DFT results

At the SevenNet-l3i5 (machine-learned potential) level, hexagonal Cu6AlSn in P-6m2 (remark: without LO-TO splitting) shows a highest Γ-point phonon frequency of 265 1/cm.
At the PBEsol level, Ag2Zn2AlGaS6 in P1 (remark: doubtful) shows a relative permittivity εr (electronic contribution, averaged over directions) of 6.671 and a directionally averaged long-wavelength refractive index of 2.583.
At the SevenNet-l3i5 (machine-learned potential) level, Sr2BiAsO2Te3 in Cm shows a cell volume per atom of 27.7 Å3/atom.
According to PBEsol, monoclinic PtPd3Ge4 in Pm ([100]–[010] shear strain: +2.25%) has an electronic density of states near the Fermi level (within about 0.2 eV) of 0.258 states/eV per atom, an E_strained − E_unstrained of 2.007 meV/atom and a shear component of the stress tensor of 1.795 GPa.